Computed values

MoI₄ on I/Mo(110) at an I precoverage of 5.3 atoms/nm², simulation cell of 1.12 nm² in the surface plane by optB88-vdW//rev-vdW-DF2 (remark: the same calculation in rev-vdW-DF2 missed its lab check on clean surfaces; an adsorbed state may be short-lived) => adsorption energy (negative if bound) -0.74 eV
bixbyite indium oxide (Ia3̄, No. 206), Ga(In)–Mo(In) pair, energetically preferred configuration in each charge state by DFT-r2SCAN (remark: not checked against measurements) => relaxation volume (charge +3, Fermi level at the valence band top) -5.8 Å³, relaxation volume (charge +3, Fermi level at the conduction band bottom) 10.4 Å³, slope of the formation energy with tensile biaxial strain in the (001) plane (charge +3, Fermi level at the valence band top, minimum over orientations) 56 meV/%, slope of the formation energy with tensile biaxial strain in the (001) plane (charge +3, Fermi level at the valence band top, maximum over orientations) 70 meV/%, slope of the formation energy with tensile strain under uniaxial stress along [110] (charge +3, Fermi level at the valence band top, minimum over orientations) -14 meV/%, slope of the formation energy with tensile strain under uniaxial stress along [110] (charge +3, Fermi level at the valence band top, maximum over orientations) 62 meV/%
4H-SiC(0001) with 1 ML of OH atop the surface Si atoms, band of the Si-O stretch of OH bonded to Si (mixed with the rock of CH3 bonded to Si; 2 modes per cell) at the reacting site after the step O-H* + SiMe3(NMe2) → O-SiMe3* + HNMe2, lateral cell size 1.0 nm² by DFT-PBEsol (remark: not checked against measurements; an idealized termination; the product may have lower forms; rough, from few k-points) => infrared intensity (per cell, summed over both in-plane directions) 190 km/mol
SiBrCl₂(ads) → SiBrCl(ads) + Cl(ads) on clean Si-terminated ZrSi₂(021), axes c < a < b by RPBE//rev-vdW-DF2 (remark: not checked against measurements) => reaction energy (each species adsorbed separately) -0.65 eV
amorphous Al₂O₃ with an OH coverage of 7.2 nm⁻², etch step *Al + *OH + HF(g) → *Al-F + H2O(g) (HF turning OH into H2O), lateral cell area of 1.11 nm² by transition-state theory on rev-vdW-DF2//r2SCAN+rVV10 (remark: not checked against measurements; a barrierless path may exist; one patch of a glass that a learned potential made; other bonds change too; the products lie above the transition state; the surface is metastable, as it has a lower form) => log10 of the rate of crossing the barrier in s⁻¹ (from the gas at 1 Torr, per free site, 600 °C) 4.1, log10 of the rate constant of crossing the barrier in s⁻¹ (from the adsorbed state, 25 °C) 6.4, log10 of the rate constant of crossing the barrier in s⁻¹ (from the adsorbed state, 250 °C) 8.5, log10 of the rate constant of crossing the barrier in s⁻¹ (from the adsorbed state, 600 °C) 9.7
wurtzite ZnS with Mg on 41.7% of the cation sites, stress-free, one quasi-random Zn28Mg20S48 cell by r2SCAN+rVV10 => mean Bader charge of Zn 0.97 e, mean Bader charge of Mg 1.68 e, mean Bader charge of S -1.27 e
homogeneous gas-phase protolytic reaction between Ta(CH₃)₃ClI and HI producing Ta(CH₃)₃I₂ and HCl by ωB97M-V//ωB97X-D3(BJ) (remark: this method missed its lab check on transition metals' reaction enthalpies) => reaction enthalpy at 298 K 24.7 kJ/mol, Gibbs energy of reaction at 100 °C and 1 bar 29.2 kJ/mol, Gibbs energy of reaction at 200 °C and 1 bar 30.4 kJ/mol, Gibbs energy of reaction at 300 °C and 1 bar 31.7 kJ/mol, Gibbs energy of reaction at 400 °C and 1 bar 32.9 kJ/mol
HCOOH* → COOH* + H* step on iridium(111) carrying 2.5 preadsorbed N,N'-dimethylacetamidinate (Me-amd) ligands per nm², 1.61 nm² cell, Me-amd: N,N'-dimethylacetamidinate by optB88-vdW//rev-vdW-DF2 (remark: the same calculation in rev-vdW-DF2 missed its lab check on clean surfaces' barriers) => activation barrier from the adsorbed reactant 0.77 eV, reverse activation barrier from the separately adsorbed products 1.21 eV
cubic yttrium oxide (Ia3̄, No. 206), Zr(Y)–Oᵢ pair, charge +1, on the Y site with 6 O at 2.25 to 2.33 Å, atom: O with 1 O at 1.48 Å, 1 Zr at 2.14 Å and 2 Y at 2.28 to 2.45 Å, part of the defect by r2SCAN ΔSCF (remark: such values missed their lab check) => core-level O 1s binding-energy shift (relative to the perfect crystal) 3.24 eV, initial-state part of the O 1s shift (relative to the perfect crystal) 3.06 eV, final-state (screening) part of the O 1s shift (relative to the perfect crystal) 0.18 eV
freestanding (011)-oriented ZrO₂ thin film 8 cation layers thick, cut from the ferroelectric orthorhombic Pca2_1 phase, polarized along c, with OH⁻ and H⁺ bound to the positive and negative surfaces respectively, each at a coverage of 1 per 38 Å² by PBEsol on r2SCAN+rVV10 geometries (remark: not checked against measurements; the bare film is only metastable) => energy change from the bare film (per pair of charges put on the faces, taking up H2O, negative if favorable) -2.476 eV
Ca-doped, O-deficient Pca2_1 Hf₀.₅Zr₀.₅O₂ with Ca on 3.12% of cation sites and O vacancies on 1.56% (charge-compensating) plus 1.56% (uncompensated) of the O sites, σ = 0, Zr₁₆Hf₁₅CaO₆₂ SQS (one configuration), monodomain, direction 1 = longest axis, direction 3 = +P defined from the fluorite structure by r2SCAN+rVV10 (remark: not checked against measurements) => piezoelectric constant e33 -1.12 C/m², piezoelectric constant e31 -1.04 C/m², piezoelectric constant e32 -1.28 C/m², piezoelectric constant e15 -0.04 C/m², piezoelectric constant e24 0.78 C/m²
a-InZnO (In:Zn = 1:3), O atom (bonded to 3 Zn; 3.11 Å from the defect) at an O vacancy (charge +2; the missing O was bonded to 2 In and 1 Zn; nearest metals In at 2.4 Å, In at 2.4 Å, Zn at 2.7 Å, Zn at 3.0 Å and Zn at 3.4 Å) by DFT-r2SCAN (remark: not checked against measurements; a learned potential made the glass; without the cell's charged background, about 0.2 eV higher per unit of positive charge; with the core hole its sign may differ) => initial-state O 1s binding-energy shift (relative to its element's mean in the defect-free film) -0.66 eV, initial-state O 1s binding-energy shift (relative to the same atom without the defect) -0.01 eV
β-silicon nitride, Ge(Si)–Ge(Si) pair, total magnetic moment 1 μB for q = -1 and 0 μB for q = -2, metastable configuration at q = -1 by DFT-HSE06 (remark: it has rearranged away from the named sites; one charge is never the lowest (negative U); such values missed their lab check) => relaxation energy (charge -1, from the geometry of charge -2) 1.18 eV, Huang Rhys factor (charge -1, from the geometry of charge -2) 51, effective phonon energy (charge -1, along the -1/-2 configuration coordinate) 20 meV, relaxation energy (charge -2, from the geometry of charge -1) 1.53 eV, Huang Rhys factor (charge -2, from the geometry of charge -1) 53, effective phonon energy (charge -2, along the -1/-2 configuration coordinate) 26 meV
Mn diffusion along the Σ9 (111)/(-1-15)[1-10] asymmetric tilt grain boundary in fcc Cu by DFT-r2SCAN (remark: this method missed its lab check; metastable, as the host can rebuild around the defect) => segregation energy from its most stable site in bulk Cu (negative if bound) -0.26 eV
AlN (aluminum nitride), C(N)–Ga(Al) pair, charge +1, spin 1, about C1 symmetry, nucleus: N with 4 Al at 1.85 to 1.93 Å, 3.14 Å from the atom with the most spin by DFT-HSE06 => principal ¹⁴N hyperfine value (smallest in size) 0.30 MHz, principal ¹⁴N hyperfine value (middle in size) 0.34 MHz, principal ¹⁴N hyperfine value (largest in size) 5.32 MHz, core-polarization part of the isotropic ¹⁴N hyperfine coupling -1.54 MHz
(1̄11) face of monoclinic-phase HfO₂ hydroxylated to 2.3 terminal and 2.3 bridging OH nm⁻² with 2.3 coadsorbed H₂O nm⁻², O atom (in C5H7O2; bonded to C, and to Hf of the surface) of reacted acetylacetone (enol) (split into C5H7O2 (on Hf) and H (on O)), 0.76 nm⁻² coverage by r2SCAN+rVV10 (remark: other products may be lower) => bond length O-C 1.28 Å, bond length O-Hf (to the surface) 2.13 Å, height above the adsorbate-free surface's top heavy atom 0.2 Å
IrSi (iridium monosilicide) (Pnma, No. 62), Wᵢ center by RPBE on r2SCAN geometries (remark: not checked against measurements) => solution energy (against bulk W) 3.21 eV
elementary step RhF* → Rh* + F* on Rh(111) in the presence of 11.9 preadsorbed Zn* per nm², simulation cell of 1.01 nm² in the surface plane by harmonic transition-state theory on optB88-vdW//rev-vdW-DF2 (remark: the same calculation in rev-vdW-DF2 missed its lab check on clean surfaces' barriers) => log10 of the forward rate constant in s⁻¹ (200 °C) 11.0, log10 of the forward rate constant in s⁻¹ (300 °C) 11.2, log10 of the forward rate constant in s⁻¹ (400 °C) 11.4
Pt₂Al₃ (P3̄m1, No. 164) by PBEsol + non-self-consistent spin-orbit coupling on rescaled r2SCAN geometries (remark: not checked against measurements) => bulk ballistic conductance per area at 300 K (along [11-20]) 0.478 ×10¹⁵ S/m²
the reaction Ni(CH2CHCH2)2(g) + 4 SiH3N(CH3)2(g) → NiSi2(s) + 2 SiH3CH2CHCH2(g) + 4 HN(CH3)2(g) + H2(g) by rev-vdW-DF2 (remark: this method missed its lab check, putting depositions too far uphill) => electronic reaction energy -1.59 eV, reaction free energy with each gas at 1 bar (200 °C) -2.58 eV, reaction free energy with each gas at 1 bar (300 °C) -2.84 eV, reaction free energy with each gas at 1 bar (400 °C) -3.10 eV
amorphous multicomponent oxide with In, Ga and Zn cations in a mole ratio of 1:3:2, O atom (neighbours Zn at 1.94 Å (which has 4 O), Zn at 2.01 Å (4 O), Zn at 2.06 Å (4 O), In at 2.17 Å (6 O)), defect-free, melt-quenched sample 8 by DFT-r2SCAN (remark: not checked against measurements; a learned potential made the glass) => initial-state O 1s binding-energy shift (relative to its element's mean in the defect-free film) -0.13 eV
a-GaZnO (Ga:Zn = 1:1), Ga atom (with a share of the trapped electrons; neighbours O at 1.85, 1.92 and 1.94 Å; nearest metal Zn at 2.43 Å; 1.47 Å from the defect) at an O vacancy with one H 2.8 Å away (charge -1; as H on metal; the missing O was bonded to 2 Ga and 1 Zn; the metals nearest to the vacant site are Ga at 1.5 Å, Zn at 1.9 Å, Ga at 2.1 Å, Zn at 3.3 Å and Ga at 3.4 Å) by r2SCAN ΔSCF (remark: not checked against measurements; a learned potential made the glass; metals trap two of the electrons; without the cell's charged background, about 0.2 eV higher per unit of positive charge) => core-level Ga 2p binding-energy shift (relative to its element's mean in the defect-free film) -0.61 eV
an extra N atom in amorphous Ru72B28, in one cell, at the most stable site, with nearby atoms Ru 1.98, Ru 1.99, Ru 2.02, Ru 2.03, Ru 2.05 Å away, without zero-point energy by DFT-r2SCAN (remark: not checked against measurements; a most stable site has a host atom moved to another place, and a lower one may have been missed; a learned potential made the glass) => solution energy at the most stable site (per atom, from N2 gas) 0.28 eV
a-InGaZnO₄ (cooling rate 3 K/ps), O atom (neighbours Ga at 1.81 Å (which has 5 O), Ga at 1.83 Å (3 O), In at 2.17 Å (5 O); 3.46 Å from the defect) at an O vacancy holding one H (charge -1; as H on metal; the missing O was bonded to 3 Ga; nearest metals Ga at 1.7 Å, Ga at 2.0 Å, Ga at 2.2 Å, Ga at 3.0 Å and Zn at 3.3 Å) by LAK on r2SCAN geometries (remark: such values missed their lab check; a learned potential made the glass; metals trap two of the electrons, and in HSE06 such forms are almost never as stable as charge +1) => quadrupole coupling C_Q of ¹⁷O 3.69 MHz, field-gradient asymmetry η 0.60